Calculated properties

compound & space group & case & theory & remark & work function φ [eV] & measured \\
\hline
Cu2 Sb1 Te3 & Cc & (010) slab, 22.0-Å-thick slab & mBEEF & - & 5.25 & - \\
Se6 Ta1 Zr2 & - & freestanding sheet & r2SCAN+SOC & - & 5.08 & - \\
Co1 O2 & - & point defect $\mathrm{Ru_{Co}}$ in a sheet, substituted fraction x = 1/12 & PBEsol & doubtful & 7.40 & - \\
NdCo2As2 & I4/mmm & (101) surface, 3.7 Å film & PBEsol & - & 4.68 & - \\
Y2Sc2CSb2 & I4/mmm & (100) surface, 11.1 Å film & PBEsol & - & 3.35 & - \\
Co1 Ge1 Pt1 & - & (010)-oriented film, ~9 Å thick, indexed on the ordered crystal's axes & HISS & - & 4.93 & - \\
La1 P1 Pt2 Sn1 & P4/nmm & (110) slab, 6.7-Å-thick slab & r2SCAN & - & 3.99 & - \\
Pt & P63/mmc & (10-11) surface, 8.6 Å film & vdW-DF & - & 5.61 & Pt (Fm-3m): work function 5.36 eV (average over surfaces) \\
Co3 Nb1 & - & (0001)-oriented film, ~14 Å thick, outermost Co replaced by Ir & r2SCAN & - & 5.38 & - \\
As1 Rh1 V1 & Pnma & (100) slab, 9.1-Å-thick slab & PBEsol & - & 4.12 & - \\
SrCuMnTe3 & P21/m & (010) surface, 6.2 Å film & r2SCAN & - & 4.13 & - \\
Al3 Cu2 Ni2 & R3m & (11-20) slab, 6.7-Å-thick slab & PBEsol & - & 4.35 & - \\
Hf1 Nb2 Sn2 Zr1 & I4mm & (100) slab, 6.0-Å-thick slab & r2SCAN+SOC & - & 4.22 & - \\
Si2 V2 W1 & P4/mbm & (100) slab, 16.1-Å-thick slab & HSE06 & - & 4.70 & - \\
Sn5BiSe6 & C2/m & (010) surface, 12.4 Å film & PBEsol & - & 3.83 & - \\
Pt4 Rh1 Ta5 & P4/mmm & (101) slab, 11.1-Å-thick slab & r2SCAN & - & 4.57 & - \\
Cu1 Rh3 Zn2 & - & (010)-oriented film, ~13 Å thick ({110} of the parent cubic lattice) & r2SCAN & - & 4.94 & - \\
Rh2 Ru1 Zr3 & P-3m1 & (10-10) slab, 15.9-Å-thick slab & r2SCAN & - & 3.69 & - \\
Ca1 Ir1 Mg2 & Cmcm & (110) slab, 11.7-Å-thick slab & v2-sregTM & - & 3.61 & - \\
Cr1 Ru2 & C2/m & (100) slab, 4.6-Å-thick slab & PBEsol & - & 4.49 & - \\
Ag1 Al3 Ta2 & P6$_3$/mmc & (10-10) slab, 4.5-Å-thick slab & HSE06 & - & 4.41 & - \\
Mo2 O8 W1 & P-3m1 & freestanding sheet, 1 monolayer & r2SCAN & - & 5.91 & - \\
Cu8Ge & I4/mmm & (100) surface, 15.3 Å film & HSE06 & - & 4.20 & - \\
Ba1 Ga2 Si2 Sr2 & - & (010)-oriented film, ~12 Å thick, indexed on the ordered crystal's axes, outermost Ba replaced by La & HSE06 & - & 3.56 & - \\